Calculations on Ca2ZnRhO6 (C2/m) with r2SCAN meta-GGA yield an energy above hull of 70 meV/atom, a cohesive energy of 4.70 eV/atom and a density of 4.98 g/cm³.